compound; system; functional; remark; C-Al distance at the transition state (a bond that the reaction forms) [Å]; B-F distance at the transition state (a bond that the reaction forms) [Å]; B-C distance at the transition state (a bond that the reaction breaks) [Å]; F-Al distance at the transition state (a bond that the reaction breaks) [Å]; lower bound on the transition state's imaginary frequency [cm-1]
fluorinated α-Al₂O₃(0001) with 10.2 F/nm²; ligand transfer F* + B(CH3)3 → CH3* + BF(CH3)2, which hands CH3 to a top Al atom (originally bonded to 2 O and 2 F), 1.37 nm² cell; r2SCAN+rVV10; the starting site has a lower form; 1.98; 1.51; 2.25; 1.81; 195